DFT results

r2SCAN+rVV10 gives Bi14Te13Se8 (space group R-3) a volume per atom of 32.9 Å3/atom. DFT-PBEsol predicts that Ti3C2N (space group Immm) has a volumetric mass density of 5.19 g/cm^3, an energy above the convex hull of competing phases of -5 meV atom⁻¹ and an electronic DOS g(EF) of 0.27 per eV per atom. DFT-r2SCAN gives Ca2BaO3 (space group P-3m1) an elongation of the equilibrium crystal shape of 1.024, a flatness of the equilibrium crystal shape of 1, an area fraction of the dominant facet family in the Wulff shape of 97 %, a Wulff-shape surface energy Σγ_hkl A_hkl/ΣA_hkl of 0.50 J/m^2, a formation energy ΔEf for a 5 nm crystallite of -2.913 eV/atom and a sphericity (Wulff construction) of 0.82. the RPA on a reaction (on r2SCAN's orbitals, with some energies from r2SCAN) predicts that Nb5Si3 (space group P63/mcm) (reaction: uptake_O2) (remark: from its rivals) has an exothermicity of O2 uptake (RPA) of 7.83 eV per molecule. the study of a defect (r2SCAN, along one configuration coordinate) gives Sr incorporated on the Y sublattice in β-YF3 a defect luminescence FWHM at 300 K of 0.79 eV and a defect electron-phonon coupling strength (Huang-Rhys S) of 47.6. r2SCAN, with faces that a learned potential relaxed and DFT didn't gives BiMnVO5 (space group P-1) an E_form of a 5 nm particle from MLFF-relaxed slabs not re-relaxed in DFT of -2.029 eV/atom. DFT-r2SCAN predicts that the (20-21) surface of CaCu5-type LaNi5 (space group P6/mmm) has a work function of 3.71 eV. As measured, LaNi5 (phase not stated) has a work function of 3.47 eV (1200 to 1450 K, thermionic, at maximum emission current, thermionic emission). DFT-r2SCAN gives a (101) slab of CoTaSi (space group Pnma) (nonmagnetic calculation) a surface energy of 3.05 J/m^2. r2SCAN, of the electrons alone, at long wavelengths gives Ti4BaO9 (space group Pmmn) a refractive index (RI) of 2.282 and a refractive index anisotropy (Δn) of 0.069. Experiment gives it a refractive index of 2.44 (orthorhombic, at 589 nm, greatest principal value). DFT-PBEsol predicts that a (101) slab of MoNbB (space group Cmcm) has a surface energy of 3.21 J/m^2. DFT-HSE06 predicts that GaLi3Cs2O4 (space group Ibam) has a computed Eg of 5.51 eV. DFT-HSE06 gives CdCu2O4 (space group I41/a) a computed Eg of 1.75 eV. DFT-r2SCAN predicts that Sn7CoBa24O40 (space group I-4) has a computed Eg of 0.94 eV. r2SCAN+rVV10 gives a (30-1) slab of Sb3Te2Se2 (space group C2/m) a surface energy of 0.23 J/m^2. r2SCAN+rVV10 predicts that BiIn2 (space group P63/mmc) has a ΔEf of 0.02 eV/atom. DFT-r2SCAN predicts that interstitial F in Ta2Al4C5 (space group R-3m) has an Eb of one added F atom of 1.06 eV, a relaxation volume Ω_rel of an interstitial fluorine atom of 7.5 Å^3 and a change in total cell magnetisation on addition of one fluorine atom of 0.00 μB. r2SCAN+rVV10 gives MgBi4Te7 (space group P-3m1) a G-modulus of 19 GPa and a Young's modulus of elasticity of 47 GPa. DFT-HSE06 gives ErPaO4 (space group P4/mmm) (remark: 4f levels left out) a computed minimum direct energy gap of 4.36 eV. DD-RSH-CAM with spin-orbit coupling gives In6S7 (space group P21/m) a computed DD-RSH-CAM Eg(min. direct) − Eg(fundamental) of 0.00 eV. DFT-HSE06 predicts that CaO2 (space group C2/c) has a computed minimum direct energy gap of 5.32 eV. r2SCAN+U predicts that NiAsO3 (space group P1) has a site magnetic moment (max.) of 1.71 μB, a μ_0M_s of 0.00 T and an energetic preference for ferromagnetism over the lowest-lying alternative ordering of -8 meV per magnetic atom. DFT-r2SCAN predicts that CdInBr3 (space group Pnma) has a r2SCAN high-frequency relative permittivity of 4.65. DFT-r2SCAN gives a (203) slab of In3Ag4Li2 (space group C2/m) a surface energy of 0.69 J/m^2. r2SCAN, against HSE06's band edges gives Co on Si's site in Zn2GeSiP4 (space group I-4) a donor ionisation energy (EC − ED) of 1.48 eV, an energy of the defect's acceptor level (E_VBM = 0) of 0.83 eV and a deepest defect transition level, from the nearer of the VBM and CBM of 0.83 eV. r2SCAN+rVV10 gives Rh3GdB2 (space group P6/mmm) a B0 of 225 GPa. r2SCANh predicts that PbTl6I8 (space group Fm-3m) has a magnetic moment of 0.00 μB per atom. DFT-r2SCAN predicts that LaNi2PtB (space group Imma) has a G-modulus of 53 GPa and a Young's modulus of elasticity of 142 GPa. r2SCANh gives ErY7Ta24N48 (space group Cm) a ΔEf of -1.39 eV/atom. G₀W₀@r2SCAN (with r2SCAN's spin-orbit coupling added) predicts that Hf3Lu4O12 (space group P-1) has a computed minimum direct gap minus fundamental gap from G0W0 with spin-orbit coupling of 0.03 eV. r2SCAN+rVV10 predicts that Cu2CdGeTe4 (space group I-42m) has a magnetic moment of 0.00 μB per atom. a hydrogen-like model (on r2SCAN+rVV10's band mass) gives a Li interstitial defect in HgAg2GeTe2Se2 (space group C2) (remark: a hydrogen-like estimate) a donor ionisation energy (EC − ED) of 0.01 eV and a deepest defect transition level, from the nearer of the VBM and CBM of 0.01 eV. DFT (LDA) gives AlAgCa2 (space group Cmcm) a ΔEf of -0.30 eV/atom.